Computed values

formula  system  method  remark  result
thermally activated molybdenum ALD on (110)-oriented Mo with (η5-C5H5)Mo(CO)3H in the first half-cycle and H₂O₂ in the second  doses: 10 Pa for 2 s then 100 Pa for 10 s, with 5 s purges  a mean-field microkinetic model on rev-vdW-DF2 (worse than guessing on published processes)  this model missed its lab check; the model has no sink for the precursor's carbon, so any that stays limits growth; saturation is unsure, as dense layers rebuild the surface; self-limited growth, with solid MoO2 favoured  net Mo growth per cycle (300 °C) 5.9 atoms/nm²
thermal ALD process for MoSi₂ with MoCl₄ as the first precursor and SiH₃N(CH₃)₂ as the second reactant on Si-terminated tetragonal MoSi₂(112)  doses: 10 Pa for 2 s then 100 Pa for 10 s, with 5 s purges  a mean-field microkinetic model on optB88-vdW//rev-vdW-DF2 (worse than guessing on published processes)  this model missed its lab check; some by-products' volatility is assumed; saturation is unsure, as dense layers rebuild the surface; self-limited growth, off the film's composition  net Mo growth per cycle (200 °C) 0.26 atoms/nm²; net Si growth per cycle (200 °C) 0.16 atoms/nm²